Relaxed structures from a DFT study of S on C's site at the 30° Shockley partial in C (Fd-3m)

They can include metastable forms and reference structures, such as a clean host or a free molecule. Learned potentials proposed many of the starting structures, and made any amorphous part.

The defect in the dipole's cell (C575S, charge +2), relaxed in r2SCAN:
576
Lattice="13.4648 -12.3769 0.6472 12.7765 12.3769 -0.4994 0 0 10.0687" pbc="T T T"
C 7.856 5.912 -0.178
C 10.813 3.849 -0.057
C 16.618 4.384 -0.075
C 12.257 5.907 -0.054
C 16.609 5.915 -0.086
C 9.329 6.421 -0.112
C 18.054 6.435 -0.128
C 9.345 7.97 -0.095
C 9.402 1.782 -0.024
C 13.774 1.8 0.012
C 10.848 2.308 -0.017
C 15.209 2.321 -0.011
C 15.179 3.861 -0.043
C 12.267 4.366 -0.045
C 13.711 6.42 -0.05
C 13.72 7.96 -0.035
C 10.819 8.48 -0.044
C 15.17 8.471 -0.044
C 10.862 10.025 0.005
C 15.194 10.01 -0.008
C 12.334 10.545 0.031
C 8.116 -0.292 0.133
C 12.397 -0.262 0.085
C 9.508 0.237 0.076
C 13.829 0.256 0.066
C 8.142 -1.853 0.206
C 18.37 -4.374 0.306
C 6.736 -3.94 0.312
C 6.735 -2.454 0.303
C 19.814 -2.295 0.348
C 5.28 -4.427 0.374
C 19.84 -3.86 0.374
C 3.852 -1.859 0.468
C 21.351 -1.935 0.557
C 3.886 -0.282 0.56
C 2.505 0.251 0.623
C 2.63 1.815 0.742
C 25.885 -0.263 0.763
S 21.466 -0.231 0.83
C 24.469 0.276 0.8
C 4.13 2.316 0.804
C 4.161 3.862 0.864
C 21.67 2.394 0.998
C 21.684 3.921 1.008
C 5.643 4.355 0.977
C 7.12 6.436 1.045
C 20.212 1.941 1.128
C 8.607 3.84 1.139
C 18.784 4.418 1.112
C 18.781 5.936 1.107
C 6.026 -0.436 1.201
C 7.183 1.744 1.155
C 8.639 2.293 1.187
C 17.37 2.345 1.206
C 13.003 3.853 1.224
C 17.348 3.882 1.172
C 10.071 4.361 1.178
C 14.448 4.37 1.215
C 10.063 5.908 1.167
C 14.437 5.908 1.205
C 11.527 6.421 1.198
C 15.884 6.423 1.185
C 11.54 7.965 1.217
C 15.889 7.955 1.194
C 13.002 8.478 1.234
C 14.574 -0.257 1.334
C 18.836 -0.208 1.329
C 11.658 0.251 1.334
C 16.003 0.268 1.308
C 11.593 1.794 1.267
C 15.944 1.812 1.25
C 13.035 2.313 1.259
C 13.038 10.021 1.277
C 14.494 10.537 1.278
C 11.755 -10.532 1.383
C 13.213 -10.023 1.386
C 13.242 -8.48 1.429
C 14.705 -7.973 1.446
C 13.235 -3.858 1.441
C 13.199 -2.318 1.408
C 10.288 -1.815 1.418
C 14.641 -1.8 1.4
C 10.227 -0.272 1.36
C 7.347 0.202 1.351
C 10.354 -7.953 1.47
C 10.354 -6.421 1.48
C 14.713 -6.429 1.465
C 11.802 -5.91 1.46
C 16.176 -5.921 1.496
C 11.788 -4.373 1.451
C 16.165 -4.373 1.486
C 8.886 -3.88 1.496
C 17.627 -3.855 1.526
C 8.861 -2.343 1.464
C 17.589 -2.306 1.479
C 6.009 -1.908 1.55
C 19.045 -1.76 1.514
C 19.116 -6.457 1.619
C 7.455 -5.932 1.56
C 7.45 -4.413 1.556
C 20.087 0.492 1.555
C 20.591 -4.378 1.688
C 4.557 -3.915 1.657
C 4.572 -2.392 1.672
C 22.081 -3.895 1.803
C 4.738 0.213 1.794
C 22.121 -2.355 1.872
C 23.619 -1.826 1.919
C 1.786 -0.271 1.863
C 0.369 0.261 1.901
C 23.763 -0.252 2.054
C 4.865 1.764 2.059
C 22.418 0.335 2.216
C 22.401 1.891 2.218
C 6.386 2.245 2.304
C 6.385 3.821 2.286
C 20.958 4.432 2.295
C 7.856 5.913 2.341
C 19.49 2.473 2.383
C 19.498 3.953 2.361
C 7.858 4.35 2.357
C 16.62 4.384 2.443
C 16.61 5.916 2.432
C 9.329 6.423 2.408
C 18.056 6.435 2.39
C 9.344 7.973 2.43
C 9.394 1.78 2.496
C 13.776 1.8 2.529
C 18.082 1.858 2.471
C 10.845 2.306 2.501
C 15.211 2.321 2.507
C 10.812 3.848 2.46
C 15.181 3.861 2.474
C 12.266 4.365 2.473
C 12.257 5.907 2.463
C 13.712 6.421 2.467
C 13.722 7.962 2.481
C 10.818 8.482 2.476
C 15.175 8.473 2.472
C 10.856 10.027 2.53
C 15.207 10.015 2.507
C 13.916 -10.548 2.631
C 12.404 -0.261 2.601
C 16.712 -0.244 2.599
C 9.469 0.239 2.607
C 13.836 0.257 2.583
C 18.092 0.291 2.554
C 12.329 10.545 2.552
C 11.061 -9.999 2.675
C 15.389 -10.035 2.655
C 11.075 -8.464 2.71
C 15.425 -8.492 2.706
C 12.526 -7.96 2.699
C 12.53 -6.422 2.714
C 13.984 -5.913 2.718
C 9.618 -4.383 2.742
C 13.97 -4.372 2.71
C 11.057 -3.863 2.71
C 15.423 -3.858 2.723
C 11.025 -2.324 2.678
C 15.385 -2.317 2.684
C 8.119 -1.834 2.728
C 12.461 -1.804 2.655
C 16.829 -1.79 2.693
C 8.025 -0.301 2.661
C 16.9 -7.989 2.755
C 8.184 -6.43 2.795
C 16.91 -6.438 2.774
C 9.629 -5.914 2.752
C 18.381 -5.928 2.841
C 18.378 -4.365 2.825
C 6.716 -3.897 2.833
C 6.701 -2.352 2.824
C 5.277 -4.418 2.892
C 19.855 -3.84 2.894
C 19.854 -2.269 2.877
C 3.886 -1.859 2.982
C 21.392 -1.786 3.111
C 3.991 -0.302 3.064
C 2.553 0.246 3.123
C 20.25 0.444 3.221
C 25.879 -0.263 3.294
C 24.466 0.273 3.341
C 2.642 1.811 3.253
C 4.136 2.309 3.316
C 21.574 -0.215 3.352
C 4.164 3.86 3.378
C 21.674 2.413 3.506
C 21.686 3.929 3.525
C 5.645 4.355 3.493
C 20.249 1.921 3.557
C 18.782 4.422 3.643
C 18.78 5.938 3.634
C 7.12 6.441 3.561
C 7.161 1.736 3.681
C 8.632 2.287 3.706
C 17.366 2.347 3.733
C 8.604 3.837 3.656
C 13.003 3.853 3.741
C 17.347 3.883 3.697
C 10.069 4.359 3.696
C 14.448 4.37 3.732
C 10.063 5.907 3.684
C 14.437 5.907 3.722
C 11.527 6.42 3.715
C 15.883 6.422 3.703
C 11.541 7.965 3.733
C 15.887 7.953 3.713
C 13.004 8.477 3.75
C 18.953 -0.208 3.782
C 11.661 0.251 3.843
C 15.993 0.267 3.839
C 11.595 1.794 3.782
C 15.942 1.813 3.775
C 13.036 2.313 3.775
C 13.04 10.02 3.791
C 14.498 10.537 3.791
C 11.755 -10.534 3.91
C 13.211 -10.022 3.907
C 13.242 -8.48 3.948
C 13.198 -2.318 3.926
C 10.29 -1.815 3.929
C 14.639 -1.8 3.92
C 10.234 -0.27 3.868
C 14.569 -0.257 3.861
C 7.271 0.201 3.936
C 14.704 -7.971 3.964
C 10.354 -7.949 3.989
C 10.356 -6.42 3.998
C 14.713 -6.428 3.983
C 11.803 -5.909 3.978
C 16.178 -5.918 4.014
C 11.789 -4.372 3.969
C 16.168 -4.37 4.003
C 8.887 -3.88 4.007
C 13.234 -3.858 3.959
C 17.633 -3.848 4.043
C 8.863 -2.343 3.976
C 17.602 -2.297 3.995
C 19.073 -1.746 4.023
C 19.118 -6.455 4.136
C 7.455 -5.931 4.071
C 7.451 -4.413 4.063
C 20.594 -4.368 4.204
C 4.553 -3.918 4.18
C 4.562 -2.399 4.208
C 5.983 -1.905 4.16
C 22.076 -3.873 4.318
C 22.109 -2.32 4.381
C 23.604 -1.817 4.442
C 1.799 -0.272 4.37
C 4.659 0.219 4.377
C 0.382 0.259 4.407
C 5.971 -0.433 4.524
C 23.697 -0.25 4.577
C 22.256 0.305 4.648
C 4.844 1.774 4.587
C 22.358 1.865 4.723
C 6.378 2.257 4.824
C 6.382 3.825 4.804
C 20.959 4.425 4.812
C 19.529 2.36 4.887
C 19.519 3.904 4.872
C 7.857 4.352 4.873
C 7.857 5.915 4.856
C 16.609 5.916 4.95
C 9.329 6.425 4.922
C 18.053 6.436 4.908
C 9.343 7.977 4.939
C 18.204 0.299 5.049
C 9.402 1.781 5.01
C 13.774 1.8 5.047
C 18.114 1.835 4.979
C 10.848 2.308 5.017
C 15.208 2.322 5.026
C 10.813 3.849 4.977
C 15.179 3.861 4.992
C 12.267 4.366 4.99
C 16.618 4.385 4.961
C 12.257 5.907 4.98
C 13.711 6.42 4.985
C 13.72 7.96 4.999
C 10.818 8.483 4.989
C 15.17 8.47 4.99
C 10.86 10.027 5.039
C 15.194 10.009 5.026
C 13.922 -10.549 5.145
C 12.397 -0.262 5.12
C 16.763 -0.245 5.099
C 9.508 0.237 5.111
C 13.829 0.256 5.102
C 12.333 10.544 5.064
C 11.04 -10.013 5.193
C 15.393 -10.036 5.17
C 11.068 -8.471 5.227
C 15.427 -8.492 5.221
C 12.522 -7.964 5.217
C 12.529 -6.424 5.232
C 13.984 -5.913 5.236
C 13.971 -4.371 5.227
C 11.055 -3.862 5.228
C 15.426 -3.857 5.239
C 11.022 -2.323 5.195
C 15.39 -2.314 5.2
C 8.142 -1.853 5.24
C 12.458 -1.804 5.173
C 16.841 -1.788 5.206
C 8.116 -0.292 5.168
C 16.901 -7.99 5.271
C 8.181 -6.429 5.313
C 16.911 -6.438 5.29
C 9.627 -5.913 5.27
C 9.615 -4.382 5.26
C 18.379 -4.363 5.341
C 6.736 -3.939 5.346
C 6.735 -2.453 5.337
C 18.382 -5.927 5.357
C 5.279 -4.426 5.409
C 19.853 -3.834 5.411
C 19.852 -2.257 5.394
C 3.852 -1.859 5.502
C 21.375 -1.774 5.632
C 3.887 -0.282 5.594
C 2.507 0.251 5.657
C 25.885 -0.264 5.795
C 24.468 0.268 5.83
C 2.631 1.816 5.776
C 4.131 2.316 5.838
C 21.502 -0.218 5.897
C 4.162 3.862 5.897
C 21.667 2.398 6.027
C 21.683 3.92 6.043
C 5.644 4.356 6.011
C 18.785 4.417 6.148
C 18.781 5.936 6.143
C 7.121 6.44 6.076
C 6.026 -0.436 6.235
C 7.183 1.744 6.189
C 20.23 1.91 6.153
C 8.639 2.293 6.221
C 17.373 2.343 6.241
C 8.607 3.84 6.172
C 17.35 3.881 6.207
C 10.071 4.361 6.212
C 14.448 4.371 6.25
C 10.063 5.908 6.199
C 14.438 5.908 6.239
C 11.527 6.421 6.232
C 15.884 6.423 6.22
C 11.541 7.965 6.249
C 15.889 7.955 6.229
C 16.007 0.268 6.344
C 11.593 1.794 6.301
C 15.947 1.811 6.286
C 13.035 2.313 6.293
C 13.003 3.853 6.259
C 13.003 8.477 6.267
C 13.039 10.02 6.309
C 14.495 10.537 6.312
C 11.755 -10.538 6.417
C 13.211 -10.025 6.419
C 13.2 -2.317 6.442
C 14.642 -1.8 6.434
C 10.227 -0.272 6.395
C 14.577 -0.257 6.369
C 18.89 -0.208 6.353
C 7.347 0.202 6.385
C 11.658 0.251 6.368
C 13.242 -8.482 6.463
C 10.352 -7.953 6.505
C 14.705 -7.973 6.48
C 10.355 -6.421 6.515
C 14.713 -6.429 6.499
C 11.802 -5.909 6.495
C 16.177 -5.919 6.53
C 11.789 -4.373 6.485
C 16.167 -4.372 6.52
C 8.886 -3.879 6.53
C 13.235 -3.858 6.475
C 8.861 -2.343 6.499
C 17.597 -2.302 6.512
C 10.288 -1.814 6.452
C 19.054 -1.752 6.542
C 20.211 0.435 6.491
C 7.455 -5.931 6.595
C 7.45 -4.413 6.591
C 17.63 -3.851 6.559
C 6.009 -1.908 6.584
C 19.117 -6.455 6.652
C 20.595 -4.371 6.716
C 4.557 -3.915 6.692
C 4.573 -2.392 6.706
C 22.079 -3.878 6.827
C 4.738 0.213 6.828
C 22.115 -2.331 6.88
C 23.617 -1.824 6.948
C 1.788 -0.272 6.897
C 0.372 0.26 6.93
C 23.746 -0.257 7.062
C 22.365 0.281 7.107
C 4.865 1.764 7.093
C 22.394 1.864 7.221
C 6.386 2.245 7.337
C 6.384 3.82 7.319
C 20.958 4.432 7.325
C 19.503 2.455 7.4
C 19.502 3.942 7.391
C 7.858 4.35 7.39
C 7.856 5.912 7.372
C 9.329 6.421 7.438
C 18.056 6.434 7.424
C 9.393 1.78 7.53
C 18.096 1.851 7.499
C 10.845 2.306 7.536
C 15.212 2.321 7.541
C 10.812 3.848 7.494
C 15.181 3.86 7.508
C 12.266 4.365 7.507
C 16.621 4.383 7.477
C 12.257 5.907 7.497
C 16.611 5.915 7.466
C 13.712 6.421 7.502
C 9.344 7.97 7.451
C 13.722 7.962 7.515
C 10.818 8.48 7.507
C 15.175 8.473 7.507
C 15.207 10.014 7.541
C 12.404 -0.261 7.636
C 16.728 -0.243 7.627
C 9.469 0.239 7.641
C 13.837 0.257 7.616
C 18.121 0.289 7.57
C 13.777 1.8 7.563
C 10.859 10.025 7.553
C 12.331 10.543 7.583
C 13.918 -10.549 7.663
C 11.054 -10.008 7.701
C 15.389 -10.035 7.688
C 11.073 -8.469 7.741
C 15.425 -8.492 7.739
C 12.524 -7.962 7.732
C 12.529 -6.423 7.748
C 13.97 -4.372 7.744
C 11.057 -3.862 7.744
C 11.026 -2.324 7.712
C 15.387 -2.316 7.717
C 12.461 -1.804 7.689
C 16.833 -1.789 7.723
C 8.024 -0.301 7.695
C 16.9 -7.99 7.789
C 8.183 -6.43 7.829
C 16.911 -6.438 7.807
C 9.629 -5.913 7.786
C 13.984 -5.913 7.752
C 9.618 -4.383 7.776
C 15.424 -3.858 7.756
C 8.119 -1.834 7.762
C 18.382 -5.929 7.873
C 5.277 -4.418 7.927
C 18.378 -4.366 7.856
C 6.716 -3.897 7.868
C 19.855 -3.841 7.923
C 6.701 -2.352 7.858
C 19.857 -2.271 7.9
C 3.886 -1.859 8.016
C 21.399 -1.793 8.123
C 3.991 -0.302 8.099
C 2.553 0.246 8.157
C 20.274 0.431 8.204
C 25.88 -0.265 8.32
C 21.593 -0.228 8.301
C 24.469 0.271 8.342
C 2.642 1.81 8.287
C 4.136 2.308 8.35
C 4.164 3.859 8.411
C 21.678 2.412 8.513
C 5.644 4.353 8.527
C 20.26 1.905 8.575
C 21.687 3.927 8.551
C 7.119 6.435 8.594
C 7.161 1.736 8.716
C 8.631 2.287 8.74
C 8.603 3.837 8.69
C 17.349 3.881 8.729
C 10.069 4.359 8.729
C 18.785 4.417 8.672
C 10.063 5.906 8.717
C 18.781 5.935 8.666
C 11.527 6.42 8.749
C 15.883 6.422 8.737
C 15.887 7.953 8.747
C 18.971 -0.211 8.806
C 11.595 1.794 8.816
C 15.945 1.811 8.807
C 13.036 2.313 8.809
C 17.371 2.343 8.761
C 13.003 3.853 8.775
C 14.448 4.37 8.766
C 14.437 5.907 8.756
C 11.541 7.964 8.766
C 13.004 8.477 8.784
C 13.04 10.02 8.824
C 14.498 10.537 8.826
C 11.757 -10.535 8.932
C 13.212 -10.023 8.937
C 10.234 -0.27 8.902
C 14.572 -0.257 8.893
C 11.662 0.251 8.877
C 15.998 0.266 8.867
C 13.242 -8.48 8.98
C 14.704 -7.972 8.998
C 10.355 -7.949 9.018
C 10.356 -6.42 9.031
C 14.713 -6.428 9.016
C 11.803 -5.909 9.012
C 16.177 -5.919 9.047
C 11.789 -4.372 9.003
C 16.167 -4.371 9.036
C 8.887 -3.88 9.041
C 13.235 -3.858 8.993
C 8.863 -2.344 9.01
C 13.199 -2.318 8.96
C 17.6 -2.3 9.025
C 10.29 -1.815 8.964
C 14.64 -1.8 8.953
C 19.07 -1.753 9.043
C 7.27 0.201 8.97
C 7.456 -5.933 9.104
C 7.451 -4.414 9.098
C 17.631 -3.851 9.074
C 19.116 -6.458 9.169
C 20.59 -4.378 9.232
C 4.553 -3.918 9.214
C 4.562 -2.399 9.242
C 5.983 -1.905 9.195
C 22.078 -3.896 9.34
C 22.116 -2.354 9.376
C 1.798 -0.272 9.404
C 4.659 0.219 9.411
C 0.379 0.26 9.439
C 23.612 -1.829 9.469
C 22.342 0.341 9.521
C 5.97 -0.433 9.559
C 23.732 -0.26 9.59
C 4.844 1.774 9.622
C 22.378 1.888 9.725
C 6.381 3.824 9.838
C 20.961 4.421 9.841
C 6.378 2.257 9.858
C 19.529 2.358 9.911
C 19.519 3.903 9.903
C 7.857 4.351 9.908
C 18.112 1.835 10.01
C 16.759 -0.245 10.128
C 18.198 0.3 10.075
C 13.921 -10.549 10.177
C 11.052 -10.004 10.219
C 15.392 -10.036 10.204
C 12.524 -7.962 10.25
C 11.022 -2.323 10.23
C 15.389 -2.314 10.233
C 12.458 -1.804 10.207
C 16.839 -1.788 10.237
C 11.071 -8.467 10.258
C 15.426 -8.493 10.255
C 16.9 -7.992 10.305
C 8.182 -6.431 10.347
C 12.529 -6.423 10.265
C 16.909 -6.441 10.324
C 9.627 -5.914 10.303
C 13.984 -5.913 10.27
C 9.615 -4.383 10.294
C 13.971 -4.371 10.261
C 11.055 -3.862 10.262
C 15.425 -3.857 10.273
C 18.379 -5.934 10.391
